Computed values

We ran DFT-r2SCAN on Sr3Al2WO9 [P-3m1] and found that its enthalpy of formation is -3.14 eV per atom.

We ran DFT-r2SCAN on CmSF [P4/nmm] and found that its enthalpy of formation is -3.20 eV per atom.

When Ba2GaSbN [P2_1/m] is calculated with r2SCAN+rVV10, the enthalpy of formation is -0.90 eV per atom.

We ran DFT-r2SCAN on HoMgIn [P-62m] and found that its enthalpy of formation is -0.50 eV per atom.

When C14H18Cl2N6O6 [P-1] is calculated with r2SCAN+rVV10, the enthalpy of formation is -0.39 eV per atom.

When La2Co3IrP4 [P-4m2] is calculated with DFT-r2SCAN, the enthalpy of formation is -0.99 eV per atom.

We ran DFT-r2SCAN on LaPd2ZnAl [P4/nmm] and found that its enthalpy of formation is -0.79 eV per atom.

We ran DFT-r2SCAN on CuAg2Zn3 [Cmmm] and found that its enthalpy of formation is -0.04 eV per atom.

We ran DFT-r2SCAN on Tl4Sc3US8 [R-3m] and found that its enthalpy of formation is -1.52 eV per atom.

We ran DFT-r2SCAN on Au3Ga2Sn [Pmma] and found that its enthalpy of formation is -0.11 eV per atom.

We ran DFT-r2SCAN on Sc3MnFe8 [R3m] and found that its enthalpy of formation is -0.09 eV per atom.

When Pd8In2As [Immm] is calculated with DFT-r2SCAN, the enthalpy of formation is -0.45 eV per atom.